First-principles data

Compound & Symmetry & Case & Functional & Remark & Result \\
\hline
beta-Si3N4 & P63/m & As on N's site, 6h N site, charge +2, As relaxed off the site, like an interstitial beside a vacancy, no free-carrier scattering, averaged over directions & r2SCAN + T-matrix and Boltzmann transport & this method missed its lab check on dopants that give free carriers; the defect's scattering is probably a little low; this method makes the pure crystal's conductivity far too high & lattice heat conductivity for 1 × 10¹⁷ defects per cubic centimetre at 300 K 203 W/(m·K); lattice thermal conductivity at 300 K for a defect concentration of 1 × 10¹⁸ cm⁻³ 190 W/(m·K); lattice heat conductivity for 1 × 10¹⁹ defects per cubic centimeter at 300 K 134 W/(m·K); κ$_{latt}$(300 K) at a defect concentration of 1×10²⁰ cm⁻³ 55.2 W/(m·K) \\
beta-gallia & C2/m & Zr$_{Ga}$ center, octahedral Ga site, charge +1, no free-carrier scattering, 1e20 defects/cm³, averaged over directions & r2SCAN + T-matrix and Boltzmann transport & this method missed its lab check on dopants that give free carriers; the defect's scattering is probably a little low & phonon thermal conductivity at 300 K with mean free paths limited to 20 nm by boundary scattering 5.56 W/(m·K); phonon thermal conductivity at 300 K with mean free paths limited to 100 nm by boundary scattering 8.78 W/(m·K); phonon thermal conductivity at 300 K with mean free paths limited to 1000 nm by boundary scattering 13.1 W/(m·K) \\
α-aluminium oxide & - & Si$_{i}$ center, charge +4, no free-carrier scattering, 1e20 defects/cm³ & HSE06 (partly with r2SCAN force constants) + T-matrix and Boltzmann transport & the same calculation in r2SCAN missed its lab check on dopants that give free carriers; the defect's scattering is probably a little low & κ$_{lat}$ perpendicular to c at 300 K 26.5 W/(m·K); lattice thermal conductivity along the c axis at 300 K 27.4 W/(m·K) \\
aluminum nitride (AlN) & - & B$_{i}$ center, charge +1, no free-carrier scattering, 1e20 defects/cm³ & HSE06 (partly with r2SCAN force constants) + T-matrix and Boltzmann transport & the same calculation in r2SCAN missed its lab check on dopants that give free carriers; the defect's scattering is probably a little low & κ$_{lat}$ perpendicular to c at 300 K 164 W/(m·K); lattice thermal conductivity along the c axis at 300 K 152 W/(m·K) \\
gallium(III) nitride (GaN) & - & Si$_{N}$ center, charge -1, no free-carrier scattering, 1e20 defects/cm³ & HSE06 (partly with r2SCAN force constants) + T-matrix and Boltzmann transport & the same calculation in r2SCAN missed its lab check on dopants that give free carriers; the defect's scattering is probably a little low; the change in the bonds probably reaches beyond the atoms calculated & κ$_{lat}$ perpendicular to c at 300 K 130 W/(m·K); lattice thermal conductivity along the c axis at 300 K 128 W/(m·K) \\
4H-silicon carbide & P6$_3$mc & Fe$_{Si}$ center, 4H polytype, hexagonal (h) Si site, neutral, 1e20 defects/cm³, averaged over directions & r2SCAN + T-matrix and Boltzmann transport & this method missed its lab check & phonon thermal conductivity at 300 K with mean free paths limited to 20 nm by boundary scattering 25.8 W/(m·K); phonon thermal conductivity at 300 K with mean free paths limited to 100 nm by boundary scattering 57.5 W/(m·K); phonon thermal conductivity at 300 K with mean free paths limited to 1000 nm by boundary scattering 118 W/(m·K) \\
indium(III) arsenide (InAs) & - & Ca$_{In}$ center, charge -1, no free-carrier scattering, 1e20 defects/cm³ & PBEsol (partly with r2SCAN force constants) + T-matrix and Boltzmann transport & the same calculation in r2SCAN missed its lab check on dopants that give free carriers; the host's gap nearly or wholly closes in this functional & lattice thermal conductivity at 300 K with defect scattering from the mass difference only 17.4 W/(m·K) \\
zinc-blende boron phosphide & - & La$_{B}$ center, neutral, La relaxed off the site & HSE06 (partly with r2SCAN force constants) + T-matrix and Boltzmann transport & the same calculation in r2SCAN missed its lab check; rough, as it's largely extrapolated to long waves; from a small supercell, whose images affect the defect strongly; rough, as an atom is too loosely held to be harmonic; the force constants are rough & 300 K lattice thermal conductivity at a defect density of 1E21 cm-3 20.5 W/(m·K) \\
diamond cubic Si & Fd-3m & Ta on Si's site, charge +1, Ta relaxed off the site, no free-carrier scattering & HSE06 (partly with r2SCAN force constants) + T-matrix and Boltzmann transport & the same calculation in r2SCAN missed its lab check on dopants that give free carriers; from a small supercell, whose images affect the defect strongly & lattice heat conductivity for 1 × 10¹⁷ defects per cubic centimetre at 300 K 172 W/(m·K); lattice thermal conductivity at 300 K for a defect concentration of 1 × 10¹⁸ cm⁻³ 158 W/(m·K); lattice heat conductivity for 1 × 10¹⁹ defects per cubic centimeter at 300 K 114 W/(m·K); κ$_{latt}$(300 K) at a defect concentration of 1×10²⁰ cm⁻³ 48.3 W/(m·K) \\
zinc-blende Ge$_{0.5}$Si$_{0.5}$ & F-43m & Pb$_{Ge}$ center, ordered model, neutral, 1e20 defects/cm³ & HSE06 (partly with r2SCAN force constants) + T-matrix and Boltzmann transport & the same calculation in r2SCAN missed its lab check; the real, disordered material conducts heat much less well & lattice thermal conductivity at 300 K with defect scattering from the mass difference only 46.9 W/(m·K); LTC at 300 K with the defect modelled solely by changes in interatomic force constants 102 W/(m·K) \\
zinc-blende GaSb & F-43m & H on Sb's site, charge -2, H relaxed off the site, like an interstitial beside a vacancy, no free-carrier scattering, 1e20 defects/cm³ & HSE06 (partly with r2SCAN force constants) + T-matrix and Boltzmann transport & the same calculation in r2SCAN missed its lab check on dopants that give free carriers; the defect's scattering is probably a little low; from a small supercell, whose images affect the defect strongly; rough, as an atom is too loosely held to be harmonic & phonon thermal conductivity at 300 K with mean free paths limited to 20 nm by boundary scattering 2.71 W/(m·K); phonon thermal conductivity at 300 K with mean free paths limited to 100 nm by boundary scattering 4.09 W/(m·K); phonon thermal conductivity at 300 K with mean free paths limited to 1000 nm by boundary scattering 5.86 W/(m·K) \\
bixbyite indium sesquioxide & - & vanadium dopant on an In site, C2-symmetric In site, charge +2, no free-carrier scattering & r2SCAN + T-matrix and Boltzmann transport & this method missed its lab check on dopants that give free carriers; the defect's scattering is probably a little low & lattice heat conductivity for 1 × 10¹⁷ defects per cubic centimetre at 300 K 13.4 W/(m·K); lattice thermal conductivity at 300 K for a defect concentration of 1 × 10¹⁸ cm⁻³ 13.4 W/(m·K); lattice heat conductivity for 1 × 10¹⁹ defects per cubic centimeter at 300 K 13.1 W/(m·K); κ$_{latt}$(300 K) at a defect concentration of 1×10²⁰ cm⁻³ 11.3 W/(m·K); 300 K lattice thermal conductivity at a defect density of 1E21 cm-3 6.84 W/(m·K) \\
MgO & Fm-3m & interstitial As, charge +3, no free-carrier scattering, 1e20 defects/cm³ & PBEsol (partly with r2SCAN force constants) + T-matrix and Boltzmann transport & the same calculation in r2SCAN missed its lab check on dopants that give free carriers; the defect's scattering is probably a little low & phonon thermal conductivity at 300 K with mean free paths limited to 20 nm by boundary scattering 12.6 W/(m·K); phonon thermal conductivity at 300 K with mean free paths limited to 100 nm by boundary scattering 17.3 W/(m·K); phonon thermal conductivity at 300 K with mean free paths limited to 1000 nm by boundary scattering 22.0 W/(m·K) \\
zinc-blende GaAs & F-43m & interstitial H, charge -1, no free-carrier scattering, 1e20 defects/cm³ & HSE06 (partly with r2SCAN force constants) + T-matrix and Boltzmann transport & the same calculation in r2SCAN missed its lab check on dopants that give free carriers; the defect's scattering is probably a little low; from a small supercell, whose images affect the defect strongly & lattice thermal conductivity κ$_L$ at 300 K with the defect modeled as a massless force-constant perturbation 25.6 W/(m·K) \\
diamond (carbon) & - & erbium substitutional, defects of charge -1, ignoring scattering from mobile carriers & r2SCAN + T-matrix and Boltzmann transport & this method missed its lab check on dopants that give free carriers & lattice heat conductivity for 1 × 10¹⁷ defects per cubic centimetre at 300 K 2240 W/(m·K); lattice thermal conductivity at 300 K for a defect concentration of 1 × 10¹⁸ cm⁻³ 2040 W/(m·K); lattice heat conductivity for 1 × 10¹⁹ defects per cubic centimeter at 300 K 1310 W/(m·K); κ$_{latt}$(300 K) at a defect concentration of 1×10²⁰ cm⁻³ 350 W/(m·K); 300 K lattice thermal conductivity at a defect density of 1E21 cm-3 57.8 W/(m·K) \\
c-boron nitride & - & Na$_{B}$ center, charge -2, no free-carrier scattering, 1e20 defects/cm³ & HSE06 (partly with r2SCAN force constants) + T-matrix and Boltzmann transport & the same calculation in r2SCAN missed its lab check on dopants that give free carriers; the defect's scattering is probably a little low & LTC at 300 K with the defect modelled solely by changes in interatomic force constants 384 W/(m·K) \\
aluminum arsenide (AlAs) & - & C$_{Al}$ center, charge +1, no free-carrier scattering, 1e20 defects/cm³ & PBEsol (partly with r2SCAN force constants) + T-matrix and Boltzmann transport & the same calculation in r2SCAN missed its lab check on dopants that give free carriers; the defect's scattering is probably a little low & phonon thermal conductivity at 300 K with mean free paths limited to 20 nm by boundary scattering 5.75 W/(m·K); phonon thermal conductivity at 300 K with mean free paths limited to 100 nm by boundary scattering 11.9 W/(m·K); phonon thermal conductivity at 300 K with mean free paths limited to 1000 nm by boundary scattering 24.2 W/(m·K) \\
indium gallium zinc oxide (ZnInGaO$_4$) & R3m & V_In, ordered model, charge -3, no free-carrier scattering, averaged over directions & PBEsol (partly with r2SCAN force constants) + T-matrix and Boltzmann transport & the same calculation in r2SCAN missed its lab check on dopants that give free carriers; the defect's scattering is probably a little low; the real, disordered material conducts heat much less well; a lower structure may have been missed; this charge state may not be the stable one & lattice heat conductivity for 1 × 10¹⁷ defects per cubic centimetre at 300 K 23.2 W/(m·K); lattice thermal conductivity at 300 K for a defect concentration of 1 × 10¹⁸ cm⁻³ 23.1 W/(m·K); lattice heat conductivity for 1 × 10¹⁹ defects per cubic centimeter at 300 K 21.8 W/(m·K); κ$_{latt}$(300 K) at a defect concentration of 1×10²⁰ cm⁻³ 15.6 W/(m·K); 300 K lattice thermal conductivity at a defect density of 1E21 cm-3 6.72 W/(m·K) \\
germanium (Ge) & - & Te$_{Ge}$ center, charge +2, no free-carrier scattering, 1e20 defects/cm³ & r2SCAN + T-matrix and Boltzmann transport & this method missed its lab check on dopants that give free carriers & phonon thermal conductivity at 300 K with mean free paths limited to 20 nm by boundary scattering 7.18 W/(m·K); phonon thermal conductivity at 300 K with mean free paths limited to 100 nm by boundary scattering 14.3 W/(m·K); phonon thermal conductivity at 300 K with mean free paths limited to 1000 nm by boundary scattering 24.7 W/(m·K) \\
zinc(II) oxide (ZnO) & - & Y$_{Zn}$ center, charge +1, no free-carrier scattering, 1e20 defects/cm³, averaged over directions & r2SCAN + T-matrix and Boltzmann transport & this method missed its lab check on dopants that give free carriers; the defect's scattering is probably a little low & phonon thermal conductivity at 300 K with mean free paths limited to 20 nm by boundary scattering 9.56 W/(m·K); phonon thermal conductivity at 300 K with mean free paths limited to 100 nm by boundary scattering 16.8 W/(m·K); phonon thermal conductivity at 300 K with mean free paths limited to 1000 nm by boundary scattering 24.2 W/(m·K) \\
indium(III) phosphide (InP) & - & Ge$_{P}$ center, charge -1, no free-carrier scattering, 1e20 defects/cm³ & r2SCAN + T-matrix and Boltzmann transport & this method missed its lab check on dopants that give free carriers; the defect's scattering is probably a little low & phonon thermal conductivity at 300 K with mean free paths limited to 20 nm by boundary scattering 4.25 W/(m·K); phonon thermal conductivity at 300 K with mean free paths limited to 100 nm by boundary scattering 10.3 W/(m·K); phonon thermal conductivity at 300 K with mean free paths limited to 1000 nm by boundary scattering 22.5 W/(m·K) \\
zinc-blende aluminium phosphide & - & Ga$_{Al}$ center, neutral, 1e20 defects/cm³ & HSE06 (partly with r2SCAN force constants) + T-matrix and Boltzmann transport & the same calculation in r2SCAN missed its lab check & lattice thermal conductivity at 300 K with defect scattering from the mass difference only 64.1 W/(m·K); LTC at 300 K with the defect modelled solely by changes in interatomic force constants 104 W/(m·K) \\
zinc-blende boron arsenide & - & P$_{B}$ center, neutral & HSE06 (partly with r2SCAN force constants) + T-matrix and Boltzmann transport & the same calculation in r2SCAN missed its lab check; rough, as its electronic state depends on the k-points; the force constants are rough & lattice heat conductivity for 1 × 10¹⁷ defects per cubic centimetre at 300 K 1580 W/(m·K); lattice thermal conductivity at 300 K for a defect concentration of 1 × 10¹⁸ cm⁻³ 1260 W/(m·K); lattice heat conductivity for 1 × 10¹⁹ defects per cubic centimeter at 300 K 480 W/(m·K); κ$_{latt}$(300 K) at a defect concentration of 1×10²⁰ cm⁻³ 99.8 W/(m·K) \\